r2SCAN+rVV10 gives In2ZnTe2Se2 (space group C2, #5) (300 K) a 50% thermal conductivity accumulation frequency of 31 1/cm and a 90% thermal conductivity accumulation frequency of 61 1/cm. r2SCAN+rVV10 predicts that CaSr2S3 (space group Immm, #71) (600 K) has a 50% thermal conductivity accumulation frequency of 61 1/cm and a 90% thermal conductivity accumulation frequency of 139 1/cm. r2SCAN predicts that Al5As3Se3 (space group Pmm2, #25) (600 K) has a 50% thermal conductivity accumulation frequency of 58 1/cm and a 90% thermal conductivity accumulation frequency of 128 1/cm. r2SCAN+U gives TiCsF4 (space group P4/nmm, #129) (300 K) a 50% thermal conductivity accumulation frequency of 245 1/cm and a 90% thermal conductivity accumulation frequency of 385 1/cm. r2SCAN+U gives MnBi2F12 (space group P1, #1) (300 K) a 50% thermal conductivity accumulation frequency of 31 1/cm and a 90% thermal conductivity accumulation frequency of 197 1/cm. r2SCAN predicts that SnCaBa (space group P4/nmm, #129) (300 K) has a 50% thermal conductivity accumulation frequency of 47 1/cm and a 90% thermal conductivity accumulation frequency of 161 1/cm. r2SCAN predicts that TiMnMgS4 (space group Imma, #74) (300 K) has a 50% thermal conductivity accumulation frequency of 41 1/cm and a 90% thermal conductivity accumulation frequency of 133 1/cm. r2SCAN predicts that Sr4NaSb3O12 (space group P21/c, #14) (300 K) has a 50% thermal conductivity accumulation frequency of 50 1/cm and a 90% thermal conductivity accumulation frequency of 213 1/cm. r2SCAN gives Cr3Sn2Se8 (space group C2/m) (at 600 K) a 50% thermal conductivity accumulation frequency of 34 1/cm and a 90% thermal conductivity accumulation frequency of 88 1/cm. r2SCAN gives HgBaO2 (space group R-3m, #166) (300 K) a 50% thermal conductivity accumulation frequency of 31 1/cm and a 90% thermal conductivity accumulation frequency of 86 1/cm. r2SCAN predicts that CdZn7Se8 (space group F-43m) (at 300 K) has a 50% thermal conductivity accumulation frequency of 34 1/cm and a 90% thermal conductivity accumulation frequency of 97 1/cm. r2SCAN gives Ca2PtO4 (space group Cmmm) (at 300 K) a 50% thermal conductivity accumulation frequency of 93 1/cm and a 90% thermal conductivity accumulation frequency of 212 1/cm. r2SCAN gives Cu2ZnGeSe2S2 (space group Fmm2) (at 600 K) a 50% thermal conductivity accumulation frequency of 35 1/cm and a 90% thermal conductivity accumulation frequency of 80 1/cm. r2SCAN+rVV10 predicts that SnZnSbP (space group I212121, #24) (600 K) has a 50% thermal conductivity accumulation frequency of 40 1/cm and a 90% thermal conductivity accumulation frequency of 78 1/cm. r2SCAN predicts that ZnCa2O3 (space group Cmc21, #36) (300 K) has a 50% thermal conductivity accumulation frequency of 74 1/cm and a 90% thermal conductivity accumulation frequency of 185 1/cm. r2SCAN predicts that Er2SiO4S (space group Cmce) (at 300 K) has a 50% thermal conductivity accumulation frequency of 53 1/cm and a 90% thermal conductivity accumulation frequency of 221 1/cm. r2SCAN gives BiRuO4 (space group Pc) (at 600 K) a 50% thermal conductivity accumulation frequency of 54 1/cm and a 90% thermal conductivity accumulation frequency of 307 1/cm. r2SCAN predicts that Fe(IO3)3 (space group P63) (at 600 K) has a 50% thermal conductivity accumulation frequency of 32 1/cm and a 90% thermal conductivity accumulation frequency of 125 1/cm. r2SCAN+rVV10 predicts that Ca6N2Te3 (space group R-3c) (at 300 K) has a 50% thermal conductivity accumulation frequency of 48 1/cm and a 90% thermal conductivity accumulation frequency of 169 1/cm. r2SCAN gives Ce4N2Se3 (space group C2/c) (at 600 K) a 50% thermal conductivity accumulation frequency of 42 1/cm and a 90% thermal conductivity accumulation frequency of 119 1/cm. r2SCAN predicts that Na2MgC2O6 (space group R-3, #148) (300 K) has a 50% thermal conductivity accumulation frequency of 84 1/cm and a 90% thermal conductivity accumulation frequency of 227 1/cm. r2SCAN predicts that Ba4OF6 (space group P42/nmc) (at 300 K) has a 50% thermal conductivity accumulation frequency of 38 1/cm and a 90% thermal conductivity accumulation frequency of 88 1/cm. r2SCAN+U gives FeSc(AsO4)2 (space group I-4m2) (at 300 K) a 50% thermal conductivity accumulation frequency of 93 1/cm and a 90% thermal conductivity accumulation frequency of 295 1/cm. r2SCAN predicts that MgSeO4 (space group Cmcm, #63) (300 K) has a 50% thermal conductivity accumulation frequency of 90 1/cm and a 90% thermal conductivity accumulation frequency of 219 1/cm.